As measured, As2S5 (amorphous) has an optical gap of 2.2 eV (optical absorption edge).
Task: estimate the HSE06 hybrid DFT result for As2S5 (#43).
Answer: calculated band gap 2.99 eV